DFT results

[r²SCAN] Sn₂GeTeSe₃ (No. 1), P1 order with 46% unlike pairs: volumetric mass density = 5.734 g/cc, avg. NN distance rNN = 2.715 Å, lattice parameter along the a axis = 7.957 Å, cell parameter along the b axis = 7.995 Å, lattice parameter c = 8.089 Å
[r²SCAN] Cr-Au compound Cr₃Au₇ (No. 12) (remark: not the ground state): volumetric mass density = 14.96 g/cc, avg. NN distance rNN = 2.823 Å, lattice parameter along the a axis = 14.76 Å, cell parameter along the b axis = 4.181 Å, lattice parameter c = 5.702 Å, angle β between the conventional lattice vectors a and c = 104.4 deg
[r²SCAN] Ta-W-Nb compound TaW₅Nb (No. 42): volumetric mass density = 17.26 g/cc, avg. NN distance rNN = 2.737 Å, lattice parameter along the a axis = 3.194 Å, cell parameter along the b axis = 4.532 Å, lattice parameter c = 31.71 Å, Nb-site bond length averaged over the 8 nearest neighbours = 2.793 Å
[r²SCAN] PbGe₂Cl₆ (No. 12): volumetric mass density = 3.047 g/cc, avg. NN distance rNN = 2.405 Å, lattice parameter along the a axis = 13.05 Å, cell parameter along the b axis = 7.629 Å, lattice parameter c = 6.502 Å, angle β between the conventional lattice vectors a and c = 107.9 deg
[PBEsol] Ag5Au2SnSb (Imm2): volumetric mass density = 11.30 g/cc, avg. NN distance rNN = 2.818 Å, lattice parameter along the a axis = 4.813 Å, cell parameter along the b axis = 8.744 Å, lattice parameter c = 8.193 Å, average distance from the Ag site to its first coordination shell = 2.908 Å
[PBEsol] NbCu7 (Fm-3m): volumetric mass density = 8.944 g/cc, avg. NN distance rNN = 2.604 Å, lattice parameter along the a axis = 7.364 Å, Cu-site bond length averaged over the 12 nearest neighbours = 2.604 Å
[r²SCAN] Co-Ni-Au-Sn compound CoNiAu₂Sn₈ (No. 47): volumetric mass density = 9.017 g/cc, avg. NN distance rNN = 2.738 Å
[r²SCAN] Mg₃S₂Te (No. 71): volumetric mass density = 3.581 g/cc, avg. NN distance rNN = 2.614 Å, lattice parameter along the a axis = 3.837 Å, cell parameter along the b axis = 5.517 Å, lattice parameter c = 11.59 Å, Mg-site bond length averaged over the 6 nearest neighbours = 2.740 Å
[r²SCAN] Hf₄NiSb (hafnium nickel antimonide) (No. 124): volumetric mass density = 12.32 g/cc, avg. NN distance rNN = 2.711 Å, lattice parameter along the a axis = 6.602 Å, lattice parameter c = 5.530 Å, Sb-site bond length averaged over the 10 nearest neighbours = 2.947 Å
[r²SCAN] Y₂Mn₂Ga₂B (yttrium manganese gallium boride) (No. 12): volumetric mass density = 6.239 g/cc, avg. NN distance rNN = 2.287 Å, lattice parameter along the a axis = 10.43 Å, cell parameter along the b axis = 3.752 Å, lattice parameter c = 7.099 Å, angle β between the conventional lattice vectors a and c = 123.0 deg
[PBEsol] Ta-Cr-Fe compound Ta₂Cr₃Fe (No. 166): volumetric mass density = 12.08 g/cc, avg. NN distance rNN = 2.526 Å, lattice parameter along the a axis = 4.758 Å, lattice parameter c = 12.07 Å, Ta-site bond length averaged over the 16 nearest neighbours = 2.854 Å
[PBEsol] Sc2OsAg (P4/mmm): volumetric mass density = 9.047 g/cc, avg. NN distance rNN = 2.798 Å, lattice parameter along the a axis = 3.203 Å, lattice parameter c = 6.942 Å, Os-site bond length averaged over the 8 nearest neighbours = 2.739 Å